## thermal ALD, Ru(hfac)2(CO)2 → Si2H6, Ru on Ru(0001), doses: 10 Pa for 2 s then 100 Pa for 10 s, with 5 s purges, hfac: hexafluoroacetylacetonate
a mean-field microkinetic model on optB88-vdW//rev-vdW-DF2 (worse than guessing on published processes) results
remark: this model missed its lab check; the model has no sink for the precursor's carbon, so any that stays limits growth; no growth of Ru, with solid Ru2Si3 favoured; that may be false, as this functional puts deposition too far uphill
net Ru growth per cycle (100 °C): 0.00 atoms/nm²
net Ru growth per cycle (200 °C): 0.00 atoms/nm²
net Ru growth per cycle (300 °C): 0.00 atoms/nm²
net Ru growth per cycle (400 °C): 0.00 atoms/nm²